Simulation summary

formula; symmetry; case; method; remark; total magnetization of the cell [μB]; maximum atom-resolved spin moment [μB]
novgorodovaite (CaCH₂O₃Cl); -; calcium-site lanthanum (LaCa), 1 in 4; r2SCAN; -; 0.999; 0.155
rhombohedral Li₈PbO₆ (octalithium plumbate); R-3, #148; neutral lithium self-interstitial (Liᵢ), 30-atom cell; vdW-DF-cx; doubtful; 0.123; 0.027
orthorhombic LiHS (lithium hydrosulfide); Pmc2₁, #26; sulfur-site antimony (SbS) (site 1 of 2), 1 in 8; TPSS; -; 1; 0.315
rhombohedral AgCuBr₂; R3m, #160; silver-site manganese (MnAg), 1 in 7; HSE06; doubtful: differences from other cells or methods may come from unequal k-meshes, smearings or other settings; 6; 4.552